Computed values

compound; system; theory; remark; result
methylated a-SiO₂ slab modeling SiOCH, bearing 2.8 Si-CH₃ groups and 1.4 OH groups per nm²; "RuO4 adsorbed on a full inhibitor layer of methanesulfonic acid (bound by MeSO3H + OH* → CH3SO3* + H2O; 0.7 per nm²), 1.45 nm² cell"; transition-state theory on r²SCAN+rVV10; "not checked against measurements; one patch of a glass that a learned potential made; the slab may have a lower form; with estimated vibrations"; "Arrhenius Ea for molecular desorption at 250 °C 0.37 eV; lg(A/s⁻¹) for desorption of the undissociated molecule, T = 250 °C 15.4; log10 of the molecular desorption rate constant in s⁻¹ at 150 °C 11.0; log10 of the molecular desorption rate constant in s⁻¹ at 250 °C 11.9; log10 of the molecular desorption rate constant in s⁻¹ at 350 °C 12.4"
clean (110) surface of tungsten; "trichloro(cyclopentadienyl)hafnium adsorbed on a full inhibitor layer of butanethiol (bound by BuSH → C4H9* + S* + ½ H2; 2.7 per nm²), less one molecule per cell,, 1.48 nm² cell"; transition-state theory on rev-vdW-DF2//r²SCAN+rVV10; "not checked against measurements; with estimated vibrations"; "Arrhenius Ea for molecular desorption at 250 °C 1.54 eV; log10 of the molecular desorption rate constant in s⁻¹ at 150 °C 0.3; log10 of the molecular desorption rate constant in s⁻¹ at 250 °C 3.8; log10 of the molecular desorption rate constant in s⁻¹ at 350 °C 6.2"
a-Si₃N₄ surface bearing 4.3 NH₂ groups and 4.3 NH groups per nm²; "HfCl4 adsorbed on a full inhibitor layer of HCOOH (bound by HCOOH + NH2* → CHO2* + NH3; 4.3 per nm²), less one molecule per cell,, 1.16 nm² cell"; transition-state theory on r²SCAN+rVV10; "not checked against measurements; one patch of a glass that a learned potential made; the slab has a lower form; with estimated vibrations"; "Arrhenius Ea for molecular desorption at 250 °C 1.61 eV; lg(A/s⁻¹) for desorption of the undissociated molecule, T = 250 °C 17.9; log10 of the molecular desorption rate constant in s⁻¹ at 150 °C -1.4; log10 of the molecular desorption rate constant in s⁻¹ at 250 °C 2.3; log10 of the molecular desorption rate constant in s⁻¹ at 350 °C 4.8"